DFT results

NiAs-type CrSb [P6$_{3}$/mmc]
functional: SCAN
net magnetic moment μ: 1.51 Bohr magnetons per atom

Fe$_{2}$MnNi$_{5}$Pd$_{4}$ [Pmm2], (001)-plane biaxial strain: -2%
functional: GGA-PBEsol
net magnetic moment μ: 1.19 Bohr magnetons per atom

AgCr$_{2}$Na$_{3}$O$_{6}$ [P6$_{3}$22]
functional: PBE+U
net magnetic moment μ: 0.33 Bohr magnetons per atom

Br$_{6}$FeMn [R3]
functional: GGA-PBEsol
net magnetic moment μ: 0.12 Bohr magnetons per atom

AgNi$_{2}$Sn [Fm$\bar{3}$m], keeping the Ni$_{2}$MnSn lattice
functional: r²SCAN
net magnetic moment μ: 0.00 Bohr magnetons per atom

Ni$_{2}$O$_{3}$Pb [Cmmm], at a pressure of 4 GPa
functional: GGA-PBEsol
net magnetic moment μ: 0.09 Bohr magnetons per atom

Ba$_{2}$FeIn$_{2}$O$_{6}$ [C2/m]
functional: r²SCAN
net magnetic moment μ: 0.36 Bohr magnetons per atom

CdFeMg$_{2}$O$_{4}$ [P4/mmm]
functional: revTPSS
net magnetic moment μ: 0.44 Bohr magnetons per atom

FeGe$_{5}$O$_{14}$Sr$_{3}$ [C2]
functional: r²SCAN
net magnetic moment μ: 0.18 Bohr magnetons per atom

Co$_{4}$TaV [F$\bar{4}$3m], uniaxially strained by -3.6% along [001], zero transverse strain
functional: DFT-LDA
remark: doubtful
net magnetic moment μ: 0.00 Bohr magnetons per atom

Mn$_{3}$NNi [Pm$\bar{3}$m], +1.5% axial strain in the [001] direction
functional: GGA-PBEsol
net magnetic moment μ: 1.46 Bohr magnetons per atom

FeSi [P2$_{1}$3], keeping the RuSi lattice
functional: SCAN
net magnetic moment μ: 0.85 Bohr magnetons per atom
expt.: unstrained FeSi (phase not stated): saturation moment per atom 0.1 μB (5 K, disordered alloy, per Fe atom, magnetisation measurements)